* hydrogenated amorphous silicon carbonitride (a-SiCN:H, 39 at.% H, Si36N22C28H54 cell), reaction Si-C + H2S → Si-SH + H-C of one molecule with one Si-C bond, at one 1.85 Å bond picked as typical, with the attacked Si bonded to 1 H, 1 N and 2 C, and the leaving C to 1 H and 3 Si at angles of 106°, 110° and 116° to the bond: rev-vdW-DF2 on r2SCAN+rVV10 geometries (remark: not checked against measurements; the glass is a bond-switching model) pre-reactive complex energy relative to the separated reactants (free molecule and empty glass) -0.19 eV
* BPSG with an atomic ratio B:P:Si = 3:2:14 (modeled as Si28B6P4O75), reaction P=O + HF → P(F)-OH of one molecule with one P=O bond, at one 1.45 Å bond picked as typical, with the attacked P bonded to O at 1.45, O at 1.57, O at 1.57 and O at 1.58 Å, and the double bond's O to P at 1.45 Å, the 1st of 2 such: PBE0-D3(BJ) on r2SCAN+rVV10 geometries (remark: not checked against measurements; the glass is a bond-switching model) pre-reactive complex energy relative to the separated reactants (free molecule and empty glass) -0.60 eV
* amorphous SiBCN with 8 at.% H (Si28B24N54C8H10 model), reaction Si-N + NH3 → Si-NH2 + H-N of one molecule with one Si-N bond, at one 1.84 Å bond picked for a low transition state and for a low product, with the attacked Si bonded to 4 N, and the leaving N to 3 Si at angles of 108° and 129° to the bond: PBE0-D3(BJ) on r2SCAN+rVV10 geometries (remark: not checked against measurements; the glass is a bond-switching model; this glass's gap and easiest reactions may be those of defects) pre-reactive complex energy relative to the separated reactants (free molecule and empty glass) -1.38 eV
* hydrogenated amorphous SiC with 42 atomic percent hydrogen (simulated as Si40C44H60), reaction Si-C + H2O → Si-OH + H-C of one molecule with one Si-C bond, at one 1.92 Å bond picked for a low transition state, with the attacked Si bonded to 1 H and 3 C, and the leaving C to 4 Si at angles of 82°, 110° and 130° to the bond: r2SCAN on r2SCAN+rVV10 geometries (remark: not checked against measurements; the glass is a bond-switching model) pre-reactive complex energy relative to the separated reactants (free molecule and empty glass) 0.21 eV
* OSG (SiCOH) with a Si-CH2-Si to Si-O-Si ratio of 1:3 (Si32C16O48H32 cell), reaction Si-C + H2 → Si-H + H-C of one molecule with one Si-C bond, at one 1.88 Å bond picked as typical, with the attacked Si bonded to 2 O and 2 C, and the leaving C to 2 H and 2 Si at angles of 107°, 108° and 118° to the bond: r2SCAN+rVV10 (remark: not checked against measurements; the glass is a bond-switching model) pre-reactive complex energy relative to the separated reactants (free molecule and empty glass) -0.11 eV
* phosphosilicate glass with one P to eight Si (modelled as Si32P4O74), reaction P-O + NH3 → P-NH2 + H-O of one molecule with one P-O bond, at one 1.58 Å bond picked for a low transition state, with the attacked P bonded to 4 O, and the leaving O to 2 P at an angle of 132° to the bond: r2SCAN on r2SCAN+rVV10 geometries (remark: not checked against measurements; the glass is a bond-switching model; other bonds change too) pre-reactive complex energy relative to the separated reactants (free molecule and empty glass) -0.51 eV
* vitreous HfSiO4, reaction Si-O + H2O → Si-OH + H-O of one molecule with one Si-O bond, at one 1.65 Å bond picked for a low transition state, with the attacked Si bonded to 4 O, and the leaving O to 1 Si and 2 Hf at angles of 102° and 127° to the bond: r2SCAN+rVV10 (remark: not checked against measurements; a learned potential made the glass; other bonds change too; the search is unsure in glasses with a metal) pre-reactive complex energy relative to the separated reactants (free molecule and empty glass) -0.73 eV
* Si30C10O55H30 model of organosilicate glass (SiCOH) with a methyl-to-silicon ratio of 1:3, reaction Si-CH3 + H2O → Si-OH + CH4 of one molecule with one Si-CH3 bond, at one 1.83 Å bond picked for a low product, with the attacked Si bonded to 3 O and 1 C, and the leaving C to 3 H and 1 Si at angles of 109°, 112° and 113° to the bond: r2SCAN+rVV10 (remark: not checked against measurements; the glass is a bond-switching model) pre-reactive complex energy relative to the separated reactants (free molecule and empty glass) -0.07 eV
* vitreous SiO2, reaction Si-O + H2O → Si-OH + H-O of one molecule with one Si-O bond, at one 1.63 Å bond picked as typical, with the attacked Si bonded to 4 O, and the leaving O to 2 Si at an angle of 126° to the bond: r2SCAN on r2SCAN+rVV10 geometries (remark: not checked against measurements; a learned potential made the glass) pre-reactive complex energy relative to the separated reactants (free molecule and empty glass) -0.29 eV
* amorphous SiOCN with 11% H (modelled as Si40O40N18C10H14), reaction Si-C + H2 → Si-H + H-C of one molecule with one Si-C bond, at one 1.98 Å bond picked for a low transition state, with the attacked Si bonded to 2 O, 1 N and 1 C, and the leaving C to 2 H and 2 Si at angles of 97°, 109° and 140° to the bond: rev-vdW-DF2 on r2SCAN+rVV10 geometries (remark: not checked against measurements; the glass is a bond-switching model) pre-reactive complex energy relative to the separated reactants (free molecule and empty glass) -0.12 eV
* organosilicate glass (SiCOH) in porous form (methyl:Si = 2:3, cell formula Si27C18O45H54), reaction Si-O + HBr → Si-Br + H-O of one molecule with one Si-O bond, at one 1.62 Å bond picked as typical, with the attacked Si bonded to 3 O and 1 C, and the leaving O to 2 Si at an angle of 141° to the bond: PBE0-D3(BJ) on r2SCAN+rVV10 geometries (remark: not checked against measurements; the glass is a bond-switching model) pre-reactive complex energy relative to the separated reactants (free molecule and empty glass) -0.37 eV
* OSG (SiCOH) with one methyl group per Si atom (modeled as Si22C22O33H66), reaction Si-O + HCl → Si-Cl + H-O of one molecule with one Si-O bond, at one 1.63 Å bond picked as typical, with the attacked Si bonded to 3 O and 1 C, and the leaving O to 2 Si at an angle of 133° to the bond: r2SCAN+rVV10 (remark: not checked against measurements; the glass is a bond-switching model) pre-reactive complex energy relative to the separated reactants (free molecule and empty glass) -0.05 eV